BaSr$_{2}$V$_{3}$O$_{9}$ (space group P$\bar{3}$m1, no. 164) | r2SCAN (remark: doubtful: the cell and its end members may not have kept one structure) | formation energy referenced to the Pm$\bar{3}$m phases of BaVO$_{3}$ and SrVO$_{3}$ 12.61 meV per atom